DFT results

At the HSE06 on r2SCAN geometries level, an In atom (neighbours O at 2.08, 2.13, 2.14, 2.25, 2.27 and 2.36 Å; nearest metal Ga at 2.79 Å; 4.49 Å from the defect) at an O vacancy (charge +1; the missing O was bonded to 2 In and 2 Zn; nearest metals In at 1.9 Å, In at 2.2 Å, Zn at 2.4 Å, Zn at 3.1 Å and Zn at 3.6 Å) in amorphous InGaZnO4 of low density (5.53 g/cm³) (remark: a learned potential made the glass; this form is never the stable one in HSE06) shows a local s spin magnetization inside the PAW sphere of 0.003 electrons, a n_p↑ − n_p↓ within the atomic PAW sphere of 0.000 electrons and a d spin density integrated over the atom's PAW sphere of 0.001 electrons.